DFT results

According to DFT-PBEsol, NaScTiPbO6 in R3 has a bulk modulus of 136 GPa.
According to SOGGA, MgAuIn in F-43m has a bulk modulus of 76 GPa.
At the DFT-PBEsol level, ordered Mg0.2Zn0.8Se0.8Te0.2 in Cm shows a bulk modulus of 58 GPa.
At the PET-OMat-S (machine-learned potential) level, Hf3Ni2Ga in P4/mmm shows a bulk modulus of 127 GPa.